Computed values

Within DFT (r2SCAN), SrMg3Pd (P21/m) is found to have a resistivity times mean free path along worst axis of 22.4 ×10⁻¹⁶ Ω m². CuMn2Br5 (Cm) was studied in r2SCAN+U+rVV10, where its magnetic moment equals 0.00 μB/atom. Tb5Ge3B (P63/mcm) was studied in DFT (r2SCAN), where its permittivity at 633 nm (ε1) equals 3.4 and its permittivity at 633 nm (ε2) equals 15. Within r2SCAN+rVV10, CsRbTl2Br8 (I-4) is found to have a bulk over shear modulus of 3.62, a longitudinal sound speed of 1.97 km/s, a transverse sound speed of 0.89 km/s, a mean sound speed of 1.00 km/s, a Debye temperature of 88 K and a minimum lattice thermal conductivity of 0.18 W/(m K). Within DFT (r2SCAN), K3PaF8 (I4/mmm) is found to have a nearest neighbours (Pa–F) of 2.22 Å and a nearest neighbours (K–F) of 2.69 Å. K2PaV2O7 (C2/m) was studied in r2SCAN+U, where its electron mass (at 8° from [101]) equals 2.4 m_e, its electron mass (along b) equals 5.8 m_e and its electron mass (at 15° from [10−1]) equals 8.8 m_e. Tl2CeNdS4 (P2/m) was studied in r2SCAN+rVV10, where its volume equals 27.9 Å³/atom. Ta4NiB (P4/mcc) was studied in DFT (r2SCAN), where its colour CIELAB (L*) equals 79, its colour CIELAB (a*) equals 2, its colour CIELAB (b*) equals 3 and its colour CIELAB (C*) equals 4. Within DFT (r2SCAN), BaPt2GaGe (P4/nmm) is found to have a width of hyperbolic range of 0.00 eV and a mean interband ε2 from 800 to 2500 nm of 33. strontium hexahydroxozincate (P21/c) was studied in DFT (r2SCAN), where its elastic constant (C11) equals 88.6 GPa, its elastic constant (C12) equals 45.8 GPa, its elastic constant (C13) equals 40.2 GPa, its elastic constant (C22) equals 107 GPa, its elastic constant (C23) equals 44.2 GPa and its elastic constant (C33) equals 97.1 GPa. Within DFT (r2SCAN), NH4Zn4(NH3)(PO4)3 (P-1) is found to have a shear modulus of 19.4 GPa, a Young's modulus of 49.2 GPa, a Poisson ratio of 0.27, a density of 3.11 g/cm³, a hydrostatic bulk modulus of 34.7 GPa and a universal anisotropy index of 0.46. Within DFT (r2SCAN), WRh6Pt2 (C2/m) is found to have a volume of 14.2 Å³/atom.